{"formula": "GaAs", "sg": "F-43m", "case": "interstitial oxygen at the 30° Shockley partial with an gallium core, Burgers vector 1/6⟨112⟩, line along ⟨110⟩, glide plane (111), core structure: glide set, with its core atoms paired along the line, one defect per 16.0 Å of line", "xc": "r²SCAN", "remark": "this method missed its lab check in Si", "defect–dislocation binding energy at E_F = E_V + 0.18 eV, positive for attraction [eV]": 1.44, "defect–dislocation binding energy at E_F = E_V + 0.88 eV, positive for attraction [eV]": 1.44}
{"formula": "ZrHfO4", "sg": "Pc", "case": "La(Zr)–H(i) complex, polar orthorhombic, layer-by-layer Hf/Zr ordering on (001), defect charge 0", "xc": "r²SCAN", "net atomic charge from Bader analysis for one Hf atom 3.8 Å from the center of the defect [e]": 2.64, "net atomic charge from Bader analysis for one Zr atom 4.0 Å from the center of the defect [e]": 2.66, "net atomic charge from Bader analysis for one O atom 4.7 Å from the center of the defect [e]": -1.34, "net atomic charge from Bader analysis for one O atom 4.9 Å from the center of the defect [e]": -1.34}
{"formula": "polar Pca2₁ phase of HfO2 with 3.12 cat.% Mg and compensating vacancies on 1.56% of O sites", "case": "(001) film, +2% biaxial strain, Hf31MgO63 SQS cell, homogeneous polarization switching with polar and spacer layers interchanged", "xc": "r2SCAN+rVV10", "average displacement of the anions with respect to the cations [Å]": 0.509, "path-averaged effective charge of an anion [e]": -1.87}
{"formula": "amorphous Ga-Zn oxide (Ga:Zn = 1:2)", "case": "O atom (neighbours Zn at 1.89 Å (which has 4 O), Zn at 1.93 Å (4 O), Zn at 1.98 Å (4 O), Zn at 2.07 Å (4 O); 3.54 Å from the defect) at an O vacancy holding two H (charge 0; as two H on metals; the missing O was bonded to 1 Ga and 3 Zn; nearest metals Ga at 1.8 Å, Zn at 2.1 Å, Zn at 2.2 Å, Zn at 3.1 Å and Zn at 3.2 Å)", "xc": "LAK on r2SCAN geometries", "remark": "such values missed their lab check; a learned potential made the glass; includes a lasting rearrangement of the glass", "¹⁷O quadrupolar coupling constant C_Q [MHz]": 1.86, "quadrupolar asymmetry parameter η_Q": 0.72}
{"formula": "Sb substituting for Si at the metastable form of the coincidence interface of tetragonal MoSi2(110) with O-terminated α-quartz SiO2(0001)", "case": "one solute atom per 1.59 nm², matched at 9:7 surface cells, rotated by 19°, SiO2 strained by 4.4% and 4%", "xc": "r²SCAN", "remark": "not checked against measurements; an idealized interface, with no sites tried inside the SiO2; the partner has distorted; the clean interface may be only metastable; the host has moments that may be an artifact; the conductor would break within itself first; the fracture surfaces are metastable; the bare oxygen-rich face may have a lower form", "E_FS^seg, bulk MoSi2 substitutional site to MoSi2 fracture surface (negative if bound) [eV]": -3.49}
{"formula": "monoclinic ZrO2", "sg": "P21/c", "case": "C on O's site next to Ga on Zr's site, charge +1, on the O site with 3 Zr at 2.05 to 2.16 Å, atom: Zr with 6 O at 2.05 to 2.28 Å and 1 C at 2.40 Å, 2.1 Å from the defect", "xc": "r2SCAN ΔSCF", "remark": "such values missed their lab check, which had only other elements", "ΔE_B(Zr 3d) relative to the perfect crystal [eV]": -0.44, "initial-state term of ΔE_B(Zr 3d) (defective minus perfect crystal) [eV]": -0.08, "final-state contribution to the Zr 3d core-level shift relative to the perfect crystal [eV]": -0.36}
{"formula": "Al(CH3CH(CH2)CH3)3F adsorbed on Al-terminated D023-ZrAl3(110)", "xc": "rev-vdW-DF2", "remark": "this method missed its lab check", "E_f (vs. Al(s), CH4(g), HF(g), H2(g)) [eV]": 4.35}
{"formula": "Ruddlesden-Popper Sr4Zr3O10", "case": "(001) film at -2% biaxial strain, space group P21/c, the ideal Ruddlesden-Popper cell's axes a ≤ b", "xc": "PBEsol", "remark": "not checked against measurements; the Ruddlesden-Popper cell can't hold tilts that may lower it", "a [Å]": 4.018, "b [Å]": 4.018, "c-axis lattice constant [Å]": 29.520, "cell volume per formula unit [Å3]": 238.31, "mean bridging-anion bond angle between neighbouring octahedra [deg]": 154.8, "largest departure of a unit-cell angle from 90° [deg]": 0.3}
{"formula": "Mo(110)/w-Al0.67Sc0.33N(0001)/Mo(110) capacitor in short circuit", "case": "8 cation planes thick, ordered alloy with zigzag chains of the rarer cation, bcc Mo strained to fit the film, abrupt single-domain model, with 1 N removed and 1 O added for each outermost cation at its top interface, polarized toward the top interface", "xc": "TASK on r2SCAN+rVV10 geometries", "remark": "the same calculation in HSE06 missed its lab check", "electron Schottky barrier height with polarization pointing away from the interface [eV]": 1.19, "Φ_n (P pointing toward the interface) [eV]": 1.20, "depth of the valence-band maximum below the electrode Fermi level (P away from the interface) [eV]": 2.65, "φ_Bp at the interface where P points from the film into the electrode [eV]": 2.64}
{"formula": "splitting of surface-bound (CH3)2NNH2 into surface-bound CH3N(CH2)NH2 and H on the iridium (111) surface already carrying 1.9 cyclopentadienyl ligands per square nanometer", "case": "slab cell with a surface area of 1.61 nm²", "xc": "r2SCAN+rVV10//rev-vdW-DF2", "remark": "the same calculation in rev-vdW-DF2 missed its lab check on clean surfaces' barriers; the layer has a lower arrangement that the search missed", "E_a from the adsorbed reactant [eV]": 0.74}
{"formula": "GaP", "sg": "F-43m", "case": "Si on Ga's site at the Ga core of the 90° Shockley partial, Burgers vector 1/6⟨112⟩, line along ⟨110⟩, glide plane (111), core structure: glide set, with the double-period reconstruction, one defect per 15.4 Å of line", "xc": "HSE06 on r2SCAN geometries", "remark": "the same calculation in r2SCAN missed its lab check in Si; includes the potential of a charged line, which depends on the cell", "dislocation binding energy of the defect with charge +1, positive if attractive [eV]": 0.77}
{"formula": "phosphorus diffusing through bulk ruthenium", "xc": "r²SCAN", "remark": "this method missed its lab check", "activation energy of diffusion, E_a, with any defect formation energy included [eV]": 3.62}